1. α-cristobalite SiO2(101) with 4.9 single silanols per nm², reaction O-Mn(EtCp)* + N2H4 → O-Mn(NHNH2)* + EtCpH (co-reactant's ligand exchange; following O-H* + Mn(EtCp)2 → O-Mn(EtCp)* + EtCpH; the grafted Mn is bonded to one O and one OH of the surface), 1.63 nm² cell: transition-state theory on r²SCAN+rVV10 (remark: this method missed its lab check on barriers; the products lie above the transition state) base-10 logarithm of the per-site rate (s⁻¹, per free site) of barrier crossing from the gas at 1 Torr and 200 °C 1.0, base-10 logarithm of the per-site rate (s⁻¹, per free site) of barrier crossing from the gas at 1 Torr and 300 °C 0.9, base-10 logarithm of the per-site rate (s⁻¹, per free site) of barrier crossing from the gas at 1 Torr and 400 °C 0.9, lg(k/s⁻¹), adsorbed state → TS, at 100 °C 0.6, lg(k/s⁻¹), adsorbed state → TS, at 200 °C 3.1, lg(k/s⁻¹), adsorbed state → TS, at 300 °C 4.7
2. Ge(100)-(2×1), with one H on each dimer atom, etch step (*Ge)2(*GeH)Ge• + CF4(g) → (*Ge)2(*GeH)GeF + CF3(g) (the dangling bond taking F from CF4), 1.28 nm² cell: transition-state theory on HSE06-D3(BJ)//r²SCAN+rVV10 with a ωB97M-V cluster correction (remark: r2SCAN+rVV10 missed its lab check on barriers; semilocal DFT tends to lower or remove radicals' barriers) log10 reaction rate (s⁻¹ per free site, from gas, 1 Torr, 25 °C) -27.3, log10 reaction rate (s⁻¹ per free site, from gas, 1 Torr, 250 °C) -14.0, log10 reaction rate (s⁻¹ per free site, from gas, 1 Torr, 600 °C) -6.7, log₁₀[k(25 °C)/s⁻¹] for reaction from the adsorbed complex -19.6, log₁₀[k(250 °C)/s⁻¹] for reaction from the adsorbed complex -5.5
3. (2×1) Si(100) with one chlorine atom chemisorbed on each atom of the surface dimers, etch step (*Si)2(*SiCl)SiCl + HCl(g) → (*Si)2SiCl2 + *SiHCl (HCl breaking the Si-Si dimer bond; doped with As; As in place of a subsurface Si, two bonds from the site), A_cell = 1.18 nm²: transition-state theory on r²SCAN+rVV10 (remark: this method missed its lab check on barriers; a lower path may exist; a state is metallic, and so sensitive to the k-mesh; for very heavy doping, and the dopant's effect is uncertain by about 0.1 eV) log10 reaction rate (s⁻¹ per free site, from gas, 1 Torr, 25 °C) -22.9, log10 reaction rate (s⁻¹ per free site, from gas, 1 Torr, 250 °C) -11.9, log10 reaction rate (s⁻¹ per free site, from gas, 1 Torr, 600 °C) -5.9, log₁₀[k(25 °C)/s⁻¹] for reaction from the adsorbed complex -17.0, log₁₀[k(250 °C)/s⁻¹] for reaction from the adsorbed complex -5.2